DFT results

| Compound | Case | Functional | Remark | Stable charge state q for any E_F in the a-InGaZnO4 gap [e] |
|---|---|---|---|---|
| W on Ga's site near the interface of amorphous SiO2 on amorphous InGaZnO4 | 2.7 Å into the amorphous InGaZnO4 from interface 1 | HSE06 | one site in one model; shallow levels aren't counted; includes a wider rearrangement of the stack | 3 |